Simulation summary

Task: estimate the transition-state theory on r2SCAN+rVV10 result for the reaction Si-O + HBr → Si-Br + H-O of one molecule with one Si-O bond in phosphosilicate glass with one P to eight Si (modelled as Si32P4O74) (at one 1.63 Å bond picked for a low transition state, with the attacked Si bonded to 4 O, and the leaving O to 2 Si at an angle of 127° to the bond) (remark: not checked against measurements; the glass is a bond-switching model; may be several orders of magnitude too high; rough, as the saddle's unstable mode wasn't resolved; no tunnelling or back reaction).
Answer: log10 of the first-order rate constant in s⁻¹ at 25 °C for a molecule adjacent to the bond -3.1 and log₁₀ of the pseudo-first-order rate constant per bond in s⁻¹, in equilibrium with gas at 1 bar and 25 °C -5.6

Q: What does rev-vdW-DF2 + harmonic transition-state theory give for O diffusion into the Ir(111) surface (5.2 at./nm² of adsorbed O (3 per simulation cell), surface-to-subsurface migration of the weakest-bound atom between its most stable sites, final depth up to 2.15 Å, others as surface spectators) (remark: not checked against measurements; rough, as the saddle is mainly a motion of other atoms)?
A: The log₁₀ k (T = 200 °C, k in s⁻¹) is -20.7, the log₁₀ k (T = 300 °C, k in s⁻¹) is -14.9 and the log₁₀ k (T = 400 °C, k in s⁻¹) is -10.8.

Q: What does transition-state theory on r2SCAN+rVV10 give for the reaction Si-CH3 + H2S → Si-SH + CH4 of one molecule with one Si-CH3 bond in amorphous SiCN:H with a hydrogen content of 39 at.% (simulation cell Si₃₆N₂₂C₂₈H₅₄) (a single typical 1.86 Å bond between the attacked Si (bound to 2 N, 2 C) and the leaving C (bound to 3 H, 1 Si, angles to the bond 110°, 111°, 112°)) (remark: not checked against measurements; the glass is a bond-switching model; may be several orders of magnitude too high; no tunnelling or back reaction)?
A: The log10 of the first-order rate constant in s⁻¹ at 25 °C for a molecule adjacent to the bond is -25.6 and the log₁₀ of the pseudo-first-order rate constant per bond in s⁻¹, in equilibrium with gas at 1 bar and 25 °C is -30.6.

Q: What does r2SCAN+rVV10 + harmonic transition-state theory on rescaled rev-vdW-DF2 geometries and vibrations give for outward diffusion of H at the ferromagnetic Co(0001) surface (H areal density 2.1 × 10¹⁴ cm⁻², depth 2.15–4.3 Å → 0–2.15 Å, lowest-energy subsurface site in each range, w/o tunneling)?
A: The log₁₀ k (T = 200 °C, k in s⁻¹) is 4.6, the log₁₀ k (T = 300 °C, k in s⁻¹) is 6.1 and the log₁₀ k (T = 400 °C, k in s⁻¹) is 7.1.

Q: What does RPBE + harmonic transition-state theory on rescaled rev-vdW-DF2 geometries and vibrations give for outward diffusion of S at the Al-terminated θ-CuAl2(001) surface (1.4 S atoms/nm², from its most stable site 2.15 to 5 Å deep to that on the surface) (remark: not checked against measurements; rough, as the saddle is mainly a motion of other atoms)?
A: The log₁₀ k (T = 200 °C, k in s⁻¹) is 7.4, the log₁₀ k (T = 300 °C, k in s⁻¹) is 8.4 and the log₁₀ k (T = 400 °C, k in s⁻¹) is 9.1.

Q: What does transition-state theory on r2SCAN+rVV10 give for the reaction Si-O + HF → Si-F + H-O of one molecule with one Si-O bond in a-SiOₓ (x = 1.75, Si₄₀O₇₀ model) (at one Si–O bond taken as typical, 1.63 Å long and at 147° to the leaving atom's other bond, attacked Si coordinated to 3 O and 1 Si, leaving O to 2 Si) (remark: not checked against measurements; the glass is a bond-switching model; may be several orders of magnitude too high; the attacked bond doesn't fully break; no tunnelling or back reaction)?
A: The log10 of the first-order rate constant in s⁻¹ at 25 °C for a molecule adjacent to the bond is -14.0 and the log₁₀ of the pseudo-first-order rate constant per bond in s⁻¹, in equilibrium with gas at 1 bar and 25 °C is -14.7.

Task: estimate the r2SCAN+rVV10 + harmonic transition-state theory on rescaled rev-vdW-DF2 geometries and vibrations result for B diffusion into the Mo(110) surface (1.8 × 10¹⁴ B atoms/cm², from the preferred adsorption site to the preferred site up to 2.15 Å below the surface) (remark: not checked against measurements).
Answer: log₁₀ k (T = 200 °C, k in s⁻¹) -0.4, log₁₀ k (T = 300 °C, k in s⁻¹) 1.9 and log₁₀ k (T = 400 °C, k in s⁻¹) 3.5

Q: What does transition-state theory on r2SCAN+rVV10 give for the reaction Si-C + H2O → Si-OH + H-C of one molecule with one Si-C bond in amorphous SiCN:H with a hydrogen content of 21 at.% (simulation cell Si₄₆N₃₂C₂₆H₂₈) (attack on one representative Si center with 1 H, 1 N and 2 C neighbors, breaking its 2.08 Å bond to C with 1 H and 3 Si neighbors at 93°, 120° and 138° to that bond) (remark: not checked against measurements; the glass is a bond-switching model; this glass's gap and easiest reactions may be those of defects; no tunnelling or back reaction)?
A: The log10 of the first-order rate constant in s⁻¹ at 400 °C for a molecule adjacent to the bond is 4.0, the log₁₀ of the pseudo-first-order rate constant per bond in s⁻¹, in equilibrium with gas at 1 bar and 400 °C is -6.3, the log10 of the first-order rate constant in s⁻¹ at 900 °C for a molecule adjacent to the bond is 7.8 and the log₁₀ of the pseudo-first-order rate constant per bond in s⁻¹, in equilibrium with gas at 1 bar and 900 °C is -1.6.

Task: estimate the transition-state theory on PBE0-D3(BJ) with Lindemann falloff result for the gas-phase reaction AlH(CH3)Cl → Al(CH2)Cl + H2 (remark: the same calculation in ωB97M-V missed its lab check on main-group rates; the saddle lies below the separated products).
Answer: log10(k_uni/s⁻¹) at 300 °C, 100 Pa N₂ buffer gas -15.0

Q: What does RPBE + harmonic transition-state theory on rescaled rev-vdW-DF2 geometries and vibrations give for Cl out-diffusion at Al-terminated RuAl(100) (initial state: most stable subsurface site down to 2.15 Å, final state: most stable surface site, 1.4 Cl atoms nm⁻²) (remark: not checked against measurements; a host atom moved far off its site; a lower route may have been missed; the saddle leads to a state with a displaced host atom)?
A: The log₁₀ k (T = 200 °C, k in s⁻¹) is 5.7, the log₁₀ k (T = 300 °C, k in s⁻¹) is 6.9 and the log₁₀ k (T = 400 °C, k in s⁻¹) is 7.8.

Q: What does r2SCAN+rVV10 + harmonic transition-state theory on rescaled rev-vdW-DF2 geometries and vibrations give for outward diffusion of O at the Ni-terminated δ-Ni2Si(100) surface (axes b < a < c, the most weakly bound atom of an adsorbed layer of 5.7 O atoms/nm² (3 per cell), with the others left on the surface, from its most stable site 2.15 to 4.3 Å deep to that up to 2.15 Å deep) (remark: not checked against measurements; a whole plane shifted sideways, so it may depend on the slab's size)?
A: The log₁₀ k (T = 200 °C, k in s⁻¹) is -1.2, the log₁₀ k (T = 300 °C, k in s⁻¹) is 1.2 and the log₁₀ k (T = 400 °C, k in s⁻¹) is 2.8.

Task: estimate the transition-state theory on PBE0-D3(BJ) with Lindemann falloff result for the gas-phase reaction BH2OCH(CH2N(CH3)2)(CH3) → CH3N(CH3)CH2CHCH2 + BH2OH (remark: the same calculation in ωB97M-V missed its lab check on main-group rates).
Answer: log10(k_uni/s⁻¹) at 300 °C, 100 Pa N₂ buffer gas -9.9

Task: estimate the transition-state theory on r2SCAN+rVV10 result for the reaction Si-CH3 + HCl → Si-Cl + CH4 of one molecule with one Si-CH3 bond in Si₂₇C₁₈O₄₅H₅₄ model of porous organosilicate glass (SiCOH) with two methyls for every three silicon atoms (at one 1.84 Å bond picked for a low transition state, with the attacked Si bonded to O at 1.61, O at 1.63, O at 1.63 and C at 1.84 Å, and the leaving C to 3 H and 1 Si at angles of 111°, 111° and 112° to the bond) (remark: not checked against measurements; the glass is a bond-switching model; may be several orders of magnitude too high; no tunnelling or back reaction).
Answer: log10 of the first-order rate constant in s⁻¹ at 25 °C for a molecule adjacent to the bond -19.3 and log₁₀ of the pseudo-first-order rate constant per bond in s⁻¹, in equilibrium with gas at 1 bar and 25 °C -19.7

Task: estimate the r2SCAN+rVV10 + harmonic transition-state theory on rescaled rev-vdW-DF2 geometries and vibrations result for outward diffusion of B at the Ru/Si-terminated CsCl-type RuSi(110) surface (initial state: most stable subsurface site down to 2.15 Å, final state: most stable surface site, 1.4 B atoms nm⁻²) (remark: not checked against measurements; a host atom moved far off its site).
Answer: log₁₀ k (T = 200 °C, k in s⁻¹) 12.8, log₁₀ k (T = 300 °C, k in s⁻¹) 12.8 and log₁₀ k (T = 400 °C, k in s⁻¹) 12.8

Q: What does transition-state theory on ωB97M-V//PBE0-D3(BJ) with Lindemann falloff give for the gas-phase reaction Al(CH2CHCH2)Cl2 → Al(CH2CHCH)Cl + HCl (remark: this method missed its lab check on main-group rates; the saddle lies below the separated products)?
A: The log10(k_uni/s⁻¹) at 300 °C, 100 Pa N₂ buffer gas is -7.8.

Task: estimate the transition-state theory on r2SCAN-D4//PBE0-D3(BJ) with Lindemann falloff result for the gas-phase reaction vtms → Si(CH2)(CH3)(CHCH2) + CH4 (vtms: vinyltrimethylsilane, SiC5H12) (remark: the same calculation in ωB97M-V missed its lab check on main-group rates).
Answer: log10(k_uni/s⁻¹) at 300 °C, 100 Pa N₂ buffer gas -18.5